Simulation summary

1. Sc₄IrZn₂Ga (R3̄m, No. 166): r²SCAN (remark: metallic, and in good metals electrons carry most of the heat) bulk over shear modulus 1.87, longitudinal sound speed 5.15 km/s, transverse sound speed 2.87 km/s, mean sound speed 3.20 km/s, Debye temperature 364 K, minimum lattice thermal conductivity 0.89 W/(m K)
2. Na₂Ge₂S₅ (Cmcm, No. 63): r²SCAN electron density of states mass 1.0 m_e, effective density of conduction states at 300 K 2.6e+19 per cm³, distance to the next conduction band 0.11 eV, hole mass 1.9 m_e, hole density of states mass 8.0 m_e, effective density of valence states at 300 K 5.7e+20 per cm³